compound & system & theory & remark & energy gain per atom on clustering of isolated adatoms (positive if clustering is favorable) [eV] & detachment energy of one atom to an isolated adatom [eV] & binding energy per atom relative to free atoms (positive = bound) [eV] \\
\hline
a 2-atom Au cluster on Si(111), with one CH3 on each top Si atom & lowest form found, unreacted with the surface & HSE06+D3(BJ)//r2SCAN+rVV10 & the same calculation in r2SCAN+rVV10 missed its lab check; may include a change of the surface itself & 1.14 & 2.28 & 1.45 \\